Calculated properties

formula  system  functional  isotropic HFCC for ¹³C [MHz]  anisotropic ¹³C HFC A_aniso (A∥ = A_iso + 2A_aniso) [MHz]  spin-up minus spin-down electron count in the atom's Voronoi cell [electrons]
diamond (C)  point defect Zr(C), charge -1, spin 1/2, about D2d symmetry, nucleus: C with 4 C at 1.51 to 1.54 Å, 5.07 Å from the atom with the most spin, mean of 8 alike  HSE  3.47  0.05  0.001
beta-SiC  point defect Mg(Si), 3C polytype, charge -1, spin 1/2, about C3v symmetry, nucleus: C with 3 Si at 1.82 to 1.83 Å and 1 Mg at 2.06 Å, 3.44 Å from the atom with the most spin, mean of 3 alike  PBEsol on HSE06 geometries  2.75  4.67  0.045